formula & space group & case & method & remark & result \\
\hline
NbWReS6 & - & sheet, +3.6% biaxial strain in its plane & LDA & - & ionization energy 5.76 eV \\
Ti$_2$CoCu & P4/mmm & - & PBE & doubtful & magnetic moment per atom 0.09 μ_B/atom \\